First-principles data

Q: What does CCSD(T)//PBE0-D3(BJ) give for the gas-phase reaction GaH2(SMe) → GaH + MeSH (remark: not checked against measurements)?
A: The ΔH<sub>rxn</sub> at 298 K is 148.4 kJ/mol.